Simulation summary

At the r2SCAN+rVV10 level, Mg2Hf2Te4IBr3 in P3m1 shows a bulk modulus of 24 GPa.
According to DFT (r2SCAN), ScTiH4 in P4/mmm, No. 123 has a D_calc of 3.32 g/cm3, a formation energy ΔEcp relative to the most competing phases of -4 meV/atom, a cohesive energy (E_coh) of 3.66 eV/atom and a N(EF) of 0.07 per eV per atom.
According to Meep, on r2SCAN, Nb3MoN4 in P-6m2 has a wire-grid extinction ratio (ER) at λ = 365 nm of 53.3 dB and a WGP transmittance at 365 nm of 59 %.
At the HSEsol level, KUS3 in Pnma, No. 62 shows a magnetization M of 0.00 μ_B/atom.
At the DFT (r2SCAN) level, Cu6Pd4Po4Te7 in P-3m1, No. 164 shows a calculated VBM–CBM gap of 0.00 eV.
According to DFT (r2SCAN), InZrSe3 in R-3, No. 148 has a minimum directional electron effective mass of 0.47 m₀, an energy separation to the next conduction band at the CBM of 0.73 eV, a minimum CB to CB+1 separation ΔE_min around the CBM of 0.64 eV, a splitting between the spin-up and spin-down conduction band minima of 0.00 eV, a minimum eigenvalue of the hole effective-mass tensor of 0.30 m₀ and a maximum eigenvalue of the hole effective-mass tensor of 2.40 m₀.
According to r2SCAN+U, MnRhO4 in P21/c, No. 14 (remark: the magnetic order is undecided) has a maximum magnetic moment on an individual atom of 2.61 μ_B, a magnetisation μ0M of 0.39 T, a magnitude of the spin polarization at the Fermi level of 99 % and a lowest energy among non-FM spin configurations, referenced to FM of 4 meV per magnetic atom.
According to r2SCAN+U, Pr2NpO4Se in R-3m, No. 166 (remark: 4f moments left out; the magnetic order is undecided) has a magnetization M of 0.38 μ_B/atom.
At the r2SCAN+rVV10 level, a (100)-oriented Te7S2 surface in C2, No. 5 shows an IP of 5.19 eV.
According to DFT (r2SCAN), a (211)-oriented BaLaAlGeO6 surface in F-43m, No. 216 (alternate slab termination) (remark: may be polar) has a surface energy σ of 2.09 J/m^2.
At the G0W0 from r2SCAN, before the exciton level, rock-salt BaO in Fm-3m, No. 225 shows a calculated Eg (G0W0, no excitonic correction) of 3.82 eV.
At the r2SCAN+rVV10 level, Fe3RuS8 in P2/m, No. 10 shows a shear elastic modulus of 130 GPa and a modulus of elasticity in tension of 309 GPa.